Calculated properties

When calcium-doped wurtzite Zn$_{0.67}$Mg$_{0.33}$O (8.33% of cation sites) (zero stress, single Zn$_{28}$Mg$_{16}$Ca$_{4}$O$_{48}$ SQS, homogeneous polarization switching via the nonpolar h-BN-like phase) is calculated with DFT (r2SCAN) (remark: the same calculation in r2SCAN+rVV10 missed its lab check; real films switch at far lower fields), the intrinsic coercive field for forward switching, from the steepest slope of the energy path is 10.7 MV/cm and the intrinsic coercive field from the maximum slope of the switching path, backward is 11.2 MV/cm.